{"compound": "NaBaP", "space_group": "P-62m", "method": "G0W0@r²SCAN", "smallest vertical quasi-particle gap at the G₀W₀ level with an r²SCAN reference [eV]": 1.81, "minimum direct gap minus fundamental gap from G0W0 on top of r2SCAN [eV]": 0.00}